Computed values

smithsonite (CO3Zn) [R-3c, #167] | derived from HSE06, and from the study of doping limits (r²SCAN, against HSE06's band edges) | span between the two doping limits 3.34 eV
CrW8 [I4/mmm, #139], isolated V impurity | r2SCAN | heat of solution of V -1.00 eV | heat of solution of V at saturation -0.56 eV | change of volume by one atom of V 1.3 Å³
ReS24Sc23Se24 [P1, #1] | r2SCAN (remark: the magnetic order is undecided) | largest atomic moment 1.25 μB | magnetisation 0.02 T | lead of parallel spins over the best other order 0.0 meV per magnetic atom
Lu2Sn2O7 [Fd-3m] | DD-r²SCANH with spin-orbit coupling | excess of the least direct gap over the band gap by DD-r2SCANH 0.00 eV
O5Sr2Ti2 (102) [P4/mmm, #123] | r2SCAN | work function 3.3 eV
Cu2S2Se2SnZn [Fmm2, #42] | r²SCAN+rVV10 | density 5.24 g/cm³ | energy above competing phases 23 meV/atom | cohesive energy 3.61 eV/atom
HfRb2Se3 [C2/c, #15] | r²SCAN+rVV10 | formation energy -1.6 eV per atom
HgMg3O4 [Pm-3m, #221] | r2SCAN | volume 11 Å³ per atom
Er4Ni3Si [Pmm2], (001) surface | RPBE | adsorption energy of N by RPBE -0.95 eV
B4Nb2Zr [Immm, #71] | r2SCAN | shear modulus 218 GPa | Young's modulus 512 GPa
BaO8TiV2 [P-3m1, #164] | r2SCAN | volume 16 Å³ per atom
CdMg4Se5 [R3m, #160] | HSE06 | calculated band gap 2.7 eV
Cd3MgPd12 [Im-3m, #229] | r2SCAN | magnetic moment 0.0 μB per atom
Pm4Te3Tl [Cmmm, #65] | r²SCAN+rVV10 | density 7.74 g/cm³ | energy above competing phases 16 meV/atom | states at Fermi level 0.39 per eV per atom
chalcopyrite CuBSe2 [I-42d], (110) surface | r²SCAN+rVV10 | semilocal electron affinity 3.25 eV | semilocal ionisation energy 4.90 eV
Mn2O(BO3) [P21/c] | a search for hops corrected in HSE06 (with a learned potential, which alone relaxed some or all structures) | migration barrier for interstitial Cu along the easiest path, by HSE06 0.309 eV
Ba2ClN [R-3m, #166] | r²SCAN+rVV10 | formation energy -1.7 eV per atom
PdSnTi6 [Pm-3, #200] | r2SCAN | density 6.29 g/cm³ | energy above competing phases 22 meV/atom | cohesive energy 4.75 eV/atom | states at Fermi level 1.00 per eV per atom
Na2Pt3B [P4332], no spin | r2SCAN | formation energy -0.4 eV per atom
SrAlTaO5 [C2/c] | r2SCAN | formation energy -3.3 eV per atom
BCu3Se4 [I-42m, #121] | r²SCANh | magnetic moment 0.0 μB per atom
O6SbScZn2 [R3, #146] | HSE06 | calculated band gap 4.1 eV
BGe2Ru3Zr3 (0001) [P-62m, #189], slab: large | r2SCAN | adsorption energy of F by r2SCAN -2.85 eV
InPd5Se [P4/mmm, #123] | r2SCAN | volume 17 Å³ per atom
K6MgO4 [P63mc] | HSE06 | magnetic moment 0.0 μB per atom
O11Sn4Sr4 [P1, #1] | r2SCAN | density 6.17 g/cm³ | energy above competing phases 75 meV/atom | cohesive energy 5.05 eV/atom
S5SbSc6 [C2/m, #12] | r²SCAN+rVV10 | magnetic moment 0.0 μB per atom
O3ScV [Ibca, #73] | HSE06 | calculated least direct gap 2.53 eV
RbS3YZn [Cmcm, #63] | r²SCAN+rVV10 | shear modulus 20 GPa | Young's modulus 50 GPa
CoPd8 (211) [I4/mmm, #139] | r2SCAN | work function 4.7 eV
BaO11Ti5 [P2_1/c, #14] | r2SCAN | density 4.55 g/cm³ | energy above competing phases 1 meV/atom | cohesive energy 6.71 eV/atom; vs observed: density 4.58 g/cm³ (monoclinic, X-ray density, X-ray diffraction)
Sc3Cu2Ga [P-3m1], (01-12) surface | r²SCAN+rVV10 | surface energy 1.7 J/m²